Calculated properties

## amorphous gallium zinc oxide with an atomic Ga:Zn ratio of 1:1, O atom (bonded to 1 Ga and 2 Zn; 2.60 Å from the defect) at interstitial H (charge -1; as a hydroxyl; nearest metals Zn at 2.2 Å, Zn at 2.5 Å, Ga at 2.7 Å, Ga at 2.8 Å and Ga at 3.0 Å)
LAK on r²SCAN geometries results
remark: such values missed their lab check; a learned potential made the glass; metals trap two of the electrons
NQCC C_Q for ¹⁷O: 3.89 MHz

## thermal ALD of NiAl on Al-terminated NiAl(100) from Ni(EtCp)2, then Al(CH3)3, doses: 10 Pa for 2 s then 100 Pa for 10 s, with 5 s purges
a mean-field microkinetic model on r²SCAN+rVV10//rev-vdW-DF2 (worse than guessing on published processes) results
remark: this model missed its lab check; the model has no sink for the precursor's carbon, so any that stays limits growth; saturation is unsure, as dense layers rebuild the surface; no growth of NiAl, with solid C favoured; that may be false, as this functional puts deposition too far uphill
net number of Al atoms deposited per unit area per cycle at 100 °C: 0.00 atoms/nm²
net number of Ni atoms deposited per unit area per cycle at 100 °C: 0.00 atoms/nm²

## cubic La2O3 [Ia-3], interstitial Pt
hybrid DFT (HSE06) results
remark: a lower state may be missing; a further charge may be stable; this method missed its lab check
maximum stable charge state: 4 e

## Ta/Ir(110) (single adatom)
RPBE results
remark: the same calculation in r2SCAN+rVV10 missed its lab check on barriers
minimum activation energy for surface diffusion by hopping: 0.799 eV
adatom migration barrier for hopping in the second most favourable direction: 1.921 eV
activation barrier for atomic exchange between the adatom and the surface layer: 0.791 eV

## amorphous indium zinc oxide with an atomic In:Zn ratio of 2:1, O atom (bonded to 4 In; 3.91 Å from the defect) at interstitial H (charge +1; as a hydroxyl; nearest metals In at 2.6 Å, In at 2.7 Å, In at 2.8 Å, In at 2.9 Å and In at 3.0 Å)
DFT (r2SCAN) results
remark: not checked against measurements; a learned potential made the glass; without the cell's charged background, about 0.2 eV higher per unit of positive charge; with the core hole its sign may differ
O 1s binding energy shift without final-state effects, relative to the O average in the defect-free film: 0.39 eV
defect-induced initial-state shift in the O 1s binding energy of the same atom: -0.06 eV

## V_O+H complex in a-InScO with In:Sc = 5:1, charge +1, with H bonded to In at 1.88 Å, Sc at 2.28 Å, and 2.69 Å from the nearest O
DFT (r2SCAN) results
remark: a learned potential made the glass; this method's wavenumbers just missed their lab check
highest harmonic vibrational frequency of H: 1334 cm^-1
Bader charge of the hydrogen atom: -0.53 e

## the reaction HCOOH* → CHOH* + O* on Ru(10-15) precovered with 1.2 dmbd per nm², 1.69 nm² cell, dmbd: 2,3-dimethylbutadiene
RPBE//rev-vdW-DF2 results
remark: not checked against measurements; an adsorbed state may be short-lived
reaction energy at infinite separation of the adsorbed species: -0.76 eV

## gas-phase abstraction reaction of GeH4 with NH2 to give GeH3 and NH3
ωB97X-D3(BJ) results
molar activation entropy from infinitely separated reactants along the doublet reaction path at 1 bar and 298 K: -100.8 J/(mol K)
zero-point energy correction to the activation enthalpy from separated reactants (doublet pathway): 3.6 kJ/mol

## intact N2 molecule in the interstitial space of amorphous In–Ga–Zn oxide (In/Ga/Zn = 1/1/4), mean over sites beside voids
hybrid DFT (HSE06) results
remark: a learned potential made the glass; not checked against measurements; a lower hop is often missed; one hop doesn't show how mobile it is
lowest single-hop migration barrier of N2 in charge state 0: 1.79 eV

## 3C-silicon carbide, beryllium atom occupying a silicon lattice site, 3C polytype, charge -1, spin 1/2, about C3v symmetry, nucleus: Si with 4 C at 1.86 to 1.90 Å, 1.86 Å from the atom with the most spin, mean of 3 alike
r²SCAN on HSE06 geometries results
remark: the isotropic part lacks core polarization
²⁹Si isotropic hyperfine coupling constant: 25.3 MHz
b(²⁹Si) (A∥ = a + 2b): 0.65 MHz

## amorphous gallium zinc oxide with an atomic Ga:Zn ratio of 1:5, Zn atom (bonded to 4 O; 3.85 Å from the defect) at an O vacancy (charge +2; the missing O was bonded to 2 Ga and 1 Zn; nearest metals Ga at 1.9 Å, Zn at 2.2 Å, Zn at 3.3 Å, Zn at 3.5 Å and Zn at 3.5 Å)
DFT (r2SCAN) results
remark: such values missed their lab check; a learned potential made the glass; includes a lasting rearrangement of the glass
⁶⁷Zn NQCC (C_Q): 29.9 MHz
η (EFG): 0.78

## pristine (-111) facet of m-HfO2, N atom (bonded to N and C, and to Hf of the surface) of intact adsorbed benzotriazole, coverage 0.76 per nm²
r²SCAN ΔSCF on r²SCAN+rVV10 geometries results
remark: not checked against measurements; at best metastable, as a reacted form is lower; less sure, as electrons probably drifted into a level that the hole pulls down
core-level N 1s binding-energy shift (relative to N bonded to N and C in gaseous benzotriazole): 0.91 eV
final-state (screening) part of the N 1s shift (relative to N bonded to N and C in gaseous benzotriazole): -1.53 eV

## gaseous Cu(hfac)2(C5H6N2) (C5H6N2 has SMILES Cc1ccncn1), from the crystal with space group I41/a, 8 formula units per primitive cell
r²SCAN on an unrelaxed geometry taken from a crystal results
energy difference E(S = 3/2) minus E(S = 1/2): 250 kJ/mol

## otherwise H-covered GaN(0001), strained by −3.0% in its plane, reaction NH3(g) + CH3* → NH2* + CH4(g) (exchange with a surface group; the molecule's H atom bonds to the surface group's C atom, and the rest of the molecule stays on the surface) at a surface Ga atom, H on three top atoms in four, a neighbouring Ga bears H, 0.99 nm² cell
ωB97M-V//r²SCAN+rVV10 results
remark: not checked against measurements
E_ads before reaction (negative = bound): -1.99 eV
net reaction energy including product desorption, from separated reactants to separated products: -0.83 eV
ΔE_rxn from the separated reactants to the adsorbed products, prior to desorption: -0.65 eV

## initially clean asymmetric-dimer Si(100)-p(2×2) with Br added to a coverage of 13.5 × 10¹⁴ atoms/cm², recoil ejection of SiBr3 from the surface, kick along the outward normal to the group SiBr3 as a whole, which has 1 Si-Si bond to the surface and whose Si lies 2.04 Å below the highest atom, 1.18 nm² cell at 0 K, one trajectory after a recoil of 2.562 eV, the departing fragment being the kicked atoms with any ligands that hung on them, less any that have broken away
r²SCAN molecular dynamics results
rise of the leaving fragment at t = 39.58 fs: 0.52 Å
rise of the leaving fragment at t = 83.3 fs: 1.01 Å
rise of the leaving fragment at t = 146.89 fs: 1.53 Å
rise of the leaving fragment at t = 337.68 fs: 2.00 Å
rise of the leaving fragment at t = 476.79 fs: 2.51 Å
rise of the leaving fragment at t = 596.03 fs: 3.01 Å

## Al/Cu-terminated θ-CuAl2(101) slab with adsorbed NH, 1.41 nm² cell
rev-vdW-DF2 results
remark: the surface itself rearranges
φ (coverage 10.7 nm⁻²): 2.93 eV
q_Bader per adsorbate (average, 10.7 nm⁻²): -1.53 e
φ (coverage 12.8 nm⁻²): 2.90 eV
q_Bader per adsorbate (average, 12.8 nm⁻²): -1.53 e